* CaMg3AsSe2Cl [Immm, no. 71]: WC average electron effective mass 0.33 m₀
* Ca3Ag2Si (calcium silver silicide) [P4/mmm, no. 123]: DFT (PBEsol) formation energy -0.32 eV/atom
* Zr-Rh-Cu compound ZrRh2Cu [P4/mmm, no. 123]: PET-OMat-S (machine-learned potential) lowest zone-center optical phonon frequency (negative if imaginary) 138.4 1/cm
* SnSi2 (tin silicide) [P3m1, no. 156], (0001) biaxial strain, ε∥ = +3.6%, ε⊥ = 0: N12 (remark: doubtful: the gap is so narrow that the bands may be crossed or inverted) calculated band-gap energy 0.02 eV
* LuGaAl2S6 (lutetium gallium aluminum sulfide) [R3m, no. 160]: MACE-MPA-0+D3(BJ) (machine-learned potential) lowest zone-center optical phonon frequency (negative if imaginary) 37.90 1/cm
* Ca-Pd-Ni-Zn compound Ca2PdNiZn [Imm2, no. 44], under 20 GPa: PET-MAD-S 1.6 (machine-learned potential) lowest zone-center optical phonon frequency (negative if imaginary) 118.2 1/cm
* ScPdAs [F-43m]: LDA (VWN) calculated band-gap energy 0.43 eV
* Ti2AlSiGe [Imm2, no. 44]: hybrid DFT (HSE06) calculated band-gap energy 0.00 eV
* V-Cu compound V3Cu2 [I4/mmm, no. 139]: DFT (PBEsol) bulk modulus 191 GPa
* Na2Cu2SnTe4 (sodium copper tin telluride) [C2/m, no. 12]: BEEF-vdW mean density of states in a window of roughly ±0.2 eV centred on EF 0.423 states/eV per atom
* MgCd2Hg3Te6 [P3m1]: PET-MAD-S 1.6+D3(BJ) (machine-learned potential) (remark: without LO-TO splitting) highest Γ-point phonon frequency 270 1/cm
* TlGaF4 (thallium gallium fluoride) [P4/mmm, no. 123]: hybrid DFT (HSE06) (remark: doubtful: two programs disagree under PBEsol) calculated band-gap energy 5.66 eV
* W3CrSi2C6 [P3m1, no. 156]: PBEsol+SOC mean density of states in a window of roughly ±0.4 eV centred on EF 0.476 states/eV per atom, maximum local spin moment 1.906 Bohr magnetons, largest single-atom μ_orb (magnitude) 0.025 Bohr magnetons
* Ta2NbN3 [P63/mmc]: hybrid DFT (HSE06) mean density of states in a window of roughly ±0.4 eV centred on EF 0.197 states/eV per atom
* Rb2KTlI4 [P2/m], +2.4% uniaxial strain along [100]: PET-MAD-S 1.6 (machine-learned potential) average volume per atom 47.6 Å^3/atom
* BeCd2Te3 (beryllium cadmium telluride) [P3m1, no. 156], (0001) plane strained biaxially by +1.2%: DFT (r2SCAN) (remark: without LO-TO splitting) highest Γ-point phonon frequency 472 1/cm
* TiWSi4 [F222]: PET-OMat-S (machine-learned potential) Hill shear modulus 125.4 GPa, VRH Young's modulus 305.0 GPa, Poisson's ratio (Voigt–Reuss–Hill average) 0.216, polycrystalline longitudinal sound velocity 7.102 km/s, speed of sound (shear waves, polycrystal) 4.274 km/s, Debye temperature from elastic constants 585.7 K
* Ca2P (calcium phosphide) [Pnnm, no. 58], lattice fixed to that of Sr2P: DFT (r2SCAN) mean density of states in a window of roughly ±0.2 eV centred on EF 0.788 states/eV per atom
* cubic spinel CdIn2O4: DFT (PBEsol) (remark: doubtful) static εr 11.3
* RbFeF6 (rubidium iron fluoride) [R-3m, no. 166]: DFT (r2SCAN) calculated band-gap energy 2.19 eV
* Sr4GeTeI2 [P2/m], +3% uniaxial strain along [100]: HISS calculated band-gap energy 0.76 eV
* Na2SnGeBr6 [R3, no. 146]: DFT (r2SCAN) lowest zone-center optical phonon frequency (negative if imaginary) -68.22 1/cm, static refractive index n(0) averaged over directions 2.191
* CuAgZnSiS4 [I-4, no. 82]: PET-OMAD-S (machine-learned potential) Hill shear modulus 28.02 GPa, VRH Young's modulus 75.29 GPa, elastic stiffness constant C11 102.4 GPa, elastic stiffness constant C12 67.11 GPa, elastic stiffness constant C13 68.93 GPa, elastic stiffness constant C33 107.6 GPa
* In6Al2O (indium aluminum oxide) [Fm-3m, no. 225]: TM formation energy -0.04 eV/atom
* KBrF2 [C2/m, no. 12]: DFT (PBEsol) theoretical density 2.726 g/cm^3, mean nearest-neighbour (NN) spacing 2.154 angstrom, mean nearest-neighbour (NN) distance of bromine for a coordination number of 2 1.979 angstrom
* Al3P2As [Imm2], +0.8% biaxial strain in the (001) plane: DFT (PBEsol) (remark: without LO-TO splitting) highest Γ-point phonon frequency 428 1/cm
* Ba3S2Se [P-3m1, no. 164], lattice fixed to that of Pb3S2Se: DFT (PBEsol) mean nearest-neighbour (NN) spacing 2.971 angstrom, avg. NN distance at the Ba site (6 neighbors) 2.984 angstrom
* Ga3Al3P2Sb4 [P3m1, no. 156], +1.5% uniaxial deformation along [11-20], cell otherwise fixed: DFT (PBEsol) strain energy 1.723 meV atom⁻¹, applied uniaxial stress (σ > 0 for tension) 1.474 GPa
* Ir-Zn-Al compound Ir2ZnAl [P4/mmm, no. 123]: DFT (LDA) mean density of states in a window of roughly ±0.2 eV centred on EF 0.213 states/eV per atom
* CuGePS [R3m, no. 160], +1.12% [1-100]/[11-20] shear strain: HISS (remark: doubtful) calculated band-gap energy 0.95 eV
* CsHg4P2As [P4/mmm, no. 123]: PBEsol+D3(BJ) average volume per atom 24.3 Å^3/atom
* Cu2Al2S3Te [C2, no. 5], (100) plane strained biaxially by +2.25%: DFT (r2SCAN) strain energy 5.426 meV atom⁻¹, average in-plane stress (tensile positive) 1.841 GPa